Calculated properties

We ran the Bethe-Salpeter equation (on r2SCAN's bands, from G0W0's gap) on LiAlO₂ in I4̄2d, No. 122 (gap: G0W0) and found that its calculated photon energy of the first bright exciton (counted from G0W0's gap) is 7.91 eV.

We ran the Bethe-Salpeter equation (on r2SCAN's bands, from G0W0's gap) on ordered In₀.₂₅Ga₀.₇₅BO₃ in R32, No. 155 (gap: G0W0) and found that its calculated photon energy of the first bright exciton (counted from G0W0's gap) is 5.06 eV.

We ran the Bethe-Salpeter equation (on r2SCAN's bands, from G0W0's gap) on B₆O₃N₄ in P6₃/m, No. 176 (gap: G0W0) and found that its calculated photon energy of the first bright exciton (counted from G0W0's gap) is 6.30 eV.

We ran the Bethe-Salpeter equation (on r2SCAN's bands, from G0W0's gap) on K₂(NO₂)(NO₃) in P1, No. 1 (gap: G0W0) and found that its calculated photon energy of the first bright exciton (counted from G0W0's gap) is 5.92 eV.